DFT results

When Sc<sub>6</sub>Rh<sub>5</sub>In (Immm, No. 71) is calculated with r²SCAN, the mean Bader atomic volume of scandium is 10.5 Å³, the mean Bader atomic volume of rhodium is 24.5 Å³ and the mean Bader atomic volume of indium is 24.0 Å³. When LaRh<sub>2</sub>As<sub>2</sub> (C2/m, No. 12) is calculated with r²SCAN, the mean Bader atomic volume of lanthanum is 21.6 Å³, the mean Bader atomic volume of rhodium is 18.4 Å³ and the mean Bader atomic volume of arsenic is 19.2 Å³. We ran r²SCAN on Pd<sub>6</sub>Ag<sub>2</sub>Ge (P-62m, No. 189) and found that its mean Bader atomic volume of palladium is 16.1 Å³, its mean Bader atomic volume of silver is 15.5 Å³ and its mean Bader atomic volume of germanium is 11.8 Å³. When K<sub>2</sub>TlYF<sub>6</sub> (R3, No. 146) is calculated with r²SCAN, the mean Bader atomic volume of potassium is 20.5 Å³, the mean Bader atomic volume of thallium is 31.6 Å³, the mean Bader atomic volume of yttrium is 12.6 Å³ and the mean Bader atomic volume of fluorine is 18.7 Å³. When Cu<sub>2</sub>Al<sub>2</sub>SeS<sub>3</sub> (C2, No. 5) is calculated with r²SCAN, the mean Bader atomic volume of copper is 14.1 Å³, the mean Bader atomic volume of aluminum is 5.5 Å³, the mean Bader atomic volume of selenium is 31.2 Å³ and the mean Bader atomic volume of sulfur is 27.5 Å³. When ScTiNiSi<sub>2</sub> (C2/m, No. 12) is calculated with r²SCAN, the mean Bader atomic volume of scandium is 10.3 Å³, the mean Bader atomic volume of titanium is 11.6 Å³, the mean Bader atomic volume of nickel is 15.1 Å³ and the mean Bader atomic volume of silicon is 18.7 Å³. When BaZn<sub>2</sub>In<sub>2</sub> (P4/nmm, No. 129) is calculated with r²SCAN, the mean Bader atomic volume of barium is 28.0 Å³, the mean Bader atomic volume of zinc is 21.7 Å³ and the mean Bader atomic volume of indium is 28.1 Å³. We ran r²SCAN on LaMg<sub>2</sub>Ag<sub>4</sub> (I4/mmm, No. 139) and found that its mean Bader atomic volume of lanthanum is 22.9 Å³, its mean Bader atomic volume of magnesium is 7.1 Å³ and its mean Bader atomic volume of silver is 27.2 Å³. When ZrCu<sub>6</sub>Zn<sub>6</sub> (Immm, No. 71) is calculated with r²SCAN, the mean Bader atomic volume of zirconium is 15.1 Å³, the mean Bader atomic volume of copper is 12.8 Å³ and the mean Bader atomic volume of zinc is 13.7 Å³. When Hf<sub>4</sub>Cu<sub>2</sub>AsP (Pm, No. 6) is calculated with r²SCAN, the mean Bader atomic volume of hafnium is 14.9 Å³, the mean Bader atomic volume of copper is 17.1 Å³, the mean Bader atomic volume of arsenic is 21.2 Å³ and the mean Bader atomic volume of phosphorus is 19.9 Å³. We ran r²SCAN on Ta<sub>4</sub>Nb<sub>5</sub>Pd<sub>2</sub> (P-1, No. 2) and found that its mean Bader atomic volume of tantalum is 17.3 Å³, its mean Bader atomic volume of niobium is 16.6 Å³ and its mean Bader atomic volume of palladium is 19.2 Å³. When CrP<sub>3</sub>O<sub>9</sub> (Cc, No. 9) is calculated with r2SCAN+U, the mean Bader atomic volume of chromium is 7.6 Å³, the mean Bader atomic volume of phosphorus is 2.8 Å³ and the mean Bader atomic volume of oxygen is 15.6 Å³. When Nb<sub>3</sub>VRu (C2/m, No. 12) is calculated with r²SCAN, the mean Bader atomic volume of niobium is 16.2 Å³, the mean Bader atomic volume of vanadium is 12.6 Å³ and the mean Bader atomic volume of ruthenium is 19.6 Å³. When Zr4RhPd3 (Pm) is calculated with r²SCAN, the mean Bader atomic volume of zirconium is 14.6 Å³, the mean Bader atomic volume of rhodium is 23.5 Å³ and the mean Bader atomic volume of palladium is 22.8 Å³. We ran r²SCAN on RbRu<sub>2</sub>(P<sub>2</sub>O<sub>7</sub>)<sub>2</sub> (P-1, No. 2) and found that its mean Bader atomic volume of rubidium is 23.9 Å³, its mean Bader atomic volume of ruthenium is 11.4 Å³, its mean Bader atomic volume of phosphorus is 2.8 Å³ and its mean Bader atomic volume of oxygen is 14.7 Å³. When TaPd<sub>2</sub>Cu (I4/mmm, No. 139) is calculated with r²SCAN, the mean Bader atomic volume of tantalum is 13.3 Å³, the mean Bader atomic volume of palladium is 16.3 Å³ and the mean Bader atomic volume of copper is 12.1 Å³.